Computed values

Within r2SCAN, PtRh6 (space group C2/m, No. 12) is found to have an elastic stiffness constant C46 of 0.3 GPa.